DFT results

[PBEsol] Ga2Al4P3Sb3 (space group P-4m2, No. 115), P-4m2 site ordering, fraction of unlike pairs = 22%: mean electron mass = 0.13 m_e
[PBEsol] Ta2MoO8 (space group Cmm2, No. 35): mean electron mass = 0.64 m_e
[PBEsol] Ba2Pd2TeSeO12 (space group C2, No. 5): mean electron mass = 1.42 m_e
[LDA] Rb2SeCl6 (space group Fm-3m, No. 225): mean electron mass = 0.58 m_e
[mTASK] delafossite CuAlO2 (space group R-3m), +2% uniaxial strain along [0001]: mean electron mass = 0.70 m_e
[r²SCAN] WGeO4 (space group Pnna, No. 52), under biaxial strain of +2% in the (001) plane (remark: doubtful): mean electron mass = 1.70 m_e
[r²SCAN] ZrSnPt2S8 (space group C2/m, No. 12), same cell size and shape as TiSnPt2S8: mean electron mass = 0.37 m_e
[PBEsol] MgScAlHfO6 (space group R3, No. 146): mean electron mass = 1.80 m_e
[LDA] carbon disulphide (space group P42/mnm, No. 136): mean electron mass = 0.82 m_e
[HSE06+D3] C7Cl5N (space group Pc, No. 7) (remark: doubtful): mean electron mass = 3.20 m_e
[r2SCAN+D3(BJ)] C14H12O8S4 (space group P-1, No. 2) (remark: doubtful): mean electron mass = 3.21 m_e
[HLE16] RbKSrCr2O8 (space group R3m, No. 160), under biaxial strain of +4.5% in the (0001) plane (remark: doubtful): mean electron mass = 5.65 m_e
[r²SCAN] Hf2ZrSnO8 (space group I-42m): mean electron mass = 0.95 m_e
[MS2] orthorhombic tin monoselenide (space group Pnma, No. 62): mean electron mass = 0.20 m_e
[HSE06+D3] C4H5N3O2 (space group P1, No. 1), [100] axis strained uniaxially by -1.5% (remark: doubtful): mean electron mass = 2.63 m_e
[LDA] C6H14N4O6 (space group P21/c, No. 14), under biaxial strain of +1.5% in the (100) plane (remark: doubtful): mean electron mass = 7.45 m_e
[r2SCAN+rVV10] C4H12F4O2Te2Pb2 (space group P-1, No. 2), pressurized to 4.5 GPa: mean electron mass = 0.75 m_e
[HSE06] SnHg3S4 (space group P-43m, No. 215) (remark: doubtful): mean electron mass = 0.63 m_e
[r²SCAN] wurtzite-derived beryllium silicon nitride, under biaxial strain of -1.5% in the (001) plane: mean electron mass = 0.47 m_e
[vdW-DF-C09] gold cyanide (space group R3m, No. 160): mean electron mass = 0.39 m_e
[LDA] BeAg2GeS4 (space group I-42m, No. 121): mean electron mass = 0.16 m_e
[r²SCAN] CuPN2 (space group I-42d), -1.6% uniaxial strain along [001]: mean electron mass = 0.40 m_e
[HSEsol] calomel (mercury(I) chloride): mean electron mass = 0.61 m_e
[TASK] ordered In0.5Al0.5Te (space group I4/mcm, No. 140): mean electron mass = 0.36 m_e